formula & symmetry & case & theory & formation energy [eV/atom] \\
\hline
Al3B & P2/m & - & r²SCAN & 0.0 \\
ZrAs2O5 & P1 & - & r²SCAN+rVV10 & -2.1 \\
hexagonal Rh3LaB2 & P6/mmm & - & r²SCAN & -0.7 \\
tetragonal Cr5B2 & P4/mbm & - & r²SCAN & 0.1 \\
orthorhombic SnZrNiO6 & P212121 & - & r²SCAN+U+rVV10 & -2.1 \\
monoclinic NiBi6Ca5O12Cl6 & Pm & - & r²SCAN+rVV10 & -2.1 \\
monoclinic Mo2SnO5 & C2/c & - & r²SCAN+rVV10 & -1.8 \\
monoclinic GeMoO5 & Cc & - & r²SCAN+rVV10 & -1.9 \\
rhombohedral RuTi3S6 & R-3 & - & r²SCAN+rVV10 & -1.4 \\
monoclinic Re2SrO7 & C2/c & no spin & r²SCAN & -2.1 \\
cubic KSrGeNbO6 & F-43m & - & r²SCAN & -2.6 \\
CaSn2 & Cmcm & - & r²SCAN+rVV10 & -0.5 \\
V2InSn3 & Cmmm & - & r²SCAN & -0.1 \\
orthorhombic Bi3AgRhTiCa & Pmm2 & - & r²SCAN & -0.5 \\
cubic MnWNb2 & Fm-3m & - & revTPSS & 0.0 \\
monoclinic AlLa2O4 & P21/c & - & r²SCAN & -3.3 \\
orthorhombic Pt3MoP5 & Pca21 & - & r²SCAN+rVV10 & -0.6 \\
Ni2NbO5 & Pbca & - & r²SCAN+U & -1.9 \\
SrGe4 & P21/m & - & r²SCAN+rVV10 & -0.3 \\
hexagonal NiFe3 & P63/mmc & - & PBEsol & 0.1 \\
hexagonal Rb3AgO4NF & P-62m & no spin & r²SCAN & -1.3 \\
CuFeHf2O6 & P-1 & - & r²SCAN+U & -2.8 \\
triclinic Zr2CO6 & P-1 & - & r²SCAN+rVV10 & -3.0 \\
monoclinic WIn2CuO4 & P2/m & - & r²SCAN & -1.4 \\